As2 B5 Sb3 in Imm2 by PET-OMat-S (machine-learned potential) (remark: without LO-TO splitting) => top zone-centre optical mode 649 cm-1
Al4 As1 N1 P2 in Pmm2, uniaxial strain ε = +0.5% along [001] by PBEsol (remark: without LO-TO splitting) => top zone-centre optical mode 515 cm-1
Cd3 Pb1 S4 in Cm, (100)-plane biaxial strain: +3%, cell clamped out of plane by HSE06 (remark: without LO-TO splitting) => top zone-centre optical mode 287 cm-1
Bi1 O2 in C2/c, uniaxial strain ε = +1% along [001] by PBEsol (remark: without LO-TO splitting) => top zone-centre optical mode 637 cm-1